Calculations on the vacancy-Be pair (V_{N}–Be_{Al}) in 2H-aluminium nitride (charge -1, spin 1/2, about Cs symmetry, nucleus: Al with 3 N at 1.92 to 1.96 Å, 2.98 Å from the atom with the most spin, mean of 2 alike) with r2SCAN on HSE06 geometries (remark: the sign means little, as η is near 1) yield a ²⁷Al CQ of 4.86 MHz.